First-principles data

SevenNet-0 (machine-learned potential) run on Gd2Au2GaSb in P-6m2, No. 187 finished: lowest ω_opt(Γ) (< 0 if imaginary) = -56.32 cm-1
DFT (r2SCAN) run on ordered Sc0.5In0.5N in Pmn21, No. 31, +2.4% uniaxial strain along [001], other dimensions held finished: lowest ω_opt(Γ) (< 0 if imaginary) = 97.98 cm-1, ⟨ε∞⟩ = 6.427, direction-averaged n(0) = 2.535
PET-OMat-S (machine-learned potential) run on MoS2, isolated sheet, +3% uniaxial strain along a shortest lattice vector finished: lowest ω_opt(Γ) (< 0 if imaginary) = 271.6 cm-1
DFT (PBEsol) run on YScN2 in P4/mmm, No. 123 finished: lowest ω_opt(Γ) (< 0 if imaginary) = -133.9 cm-1
rVV10 run on ordered W0.5Mo0.5S1.5Te0.5 in P21/m, No. 11 finished: lowest ω_opt(Γ) (< 0 if imaginary) = 21.12 cm-1
PET-OMat-S (machine-learned potential) run on Bi2RuFeO6 in R3, No. 146 finished: lowest ω_opt(Γ) (< 0 if imaginary) = 83.66 cm-1
PET-OMat-S (machine-learned potential) run on InSbPAs in Pmm2, No. 25 (remark: doubtful: it relaxed to a cell whose proportions differ from the given one's by over 8%) finished: lowest ω_opt(Γ) (< 0 if imaginary) = 54.38 cm-1
DFT (PBEsol) run on MoSn2 in P6222 finished: lowest ω_opt(Γ) (< 0 if imaginary) = 85.00 cm-1